Task: estimate the PET-OMAD-S (machine-learned potential) result for Sr6SnO8 in Fm-3m.
Answer: volume 17 Å³/atom

Task: estimate the HSE06 hybrid DFT result for InAl6P4Sb3 in Cm.
Answer: highest zone-centre vibration of the computed cell 433.7 cm⁻¹

Task: estimate the r2SCAN meta-GGA result for Cd5STe4 in I-4m2.
Answer: theoretical smallest direct gap 1.058 eV

Q: What does HISS give for Ta2Si in I4/mcm (+2.4% uniaxial strain along [100], other dimensions held)?
A: The theoretical band gap is 0.0 eV.
In the lab, unstrained Ta2Si (I4/mcm) shows a band gap of 0 eV (metallic, no gap).

Q: What does LC-ωPBE give for Mg5SSe4 in I4/mmm?
A: The theoretical smallest direct gap is 7.918 eV.

Task: estimate the DFT (PBEsol) result for MgCd3S3Se in P3m1 (at 1 GPa) (remark: without LO-TO splitting).
Answer: top optical phonon 324 cm-1

Q: What does r2SCAN+D3(BJ)-ATM give for HgCd2S2Se in R3m?
A: The energy of formation is -0.6 eV/atom.

Q: What does HSE06 hybrid DFT give for AlB2As3 in P3m1?
A: The theoretical smallest direct gap is 1.655 eV.